First-principles data

Crystal; Symmetry; Method; Result
K8Hf4Te3F18; P63/m, hexagonal; DFT (r2SCAN); cell volume per atom 18.3 Å³ per atom
Y-Ir-Al compound YIrAl; Pnma, orthorhombic; DFT (r2SCAN); cell volume per atom 19.1 Å³ per atom
bismuth copper bromide BiCuBr; R-3m, rhombohedral; r2SCAN+rVV10; "mh* along the heaviest direction 48.89 m₀; separation ΔE between the top valence band and the next lower band at the hole band edge 0.00 eV; closest approach in energy of the next band to the lowest conduction band in the vicinity of the CBM 1.97 eV; minimum splitting between the top two valence bands near the VBM 0.00 eV; heavier-carrier mean m* 0.42 m₀"
KBa4Bi3O; I4/mcm; r2SCAN+rVV10; magnetic moment per atom 0.00 Bohr magnetons per atom
In6Te2Se7; Cm, monoclinic; hybrid DFT (HSE06); computed direct band gap 1.47 eV
chalcopyrite LiInTe2; I-42d; r2SCAN+rVV10; "mh* along the heaviest direction 0.74 m₀; separation ΔE between the top valence band and the next lower band at the hole band edge 0.09 eV; closest approach in energy of the next band to the lowest conduction band in the vicinity of the CBM 0.59 eV; minimum splitting between the top two valence bands near the VBM 0.01 eV; energy of the lowest opposite-spin conduction state above the conduction band minimum 0.00 eV; energy separation between the VBM and the opposite-spin valence band edge 0.00 eV"
BeCO3; Ama2; r2SCAN+rVV10; cell volume per atom 10.2 Å³ per atom
hafnium telluride HfTe4; P4/nmm, tetragonal; rev-vdW-DF2; computed electronic band gap 0.00 eV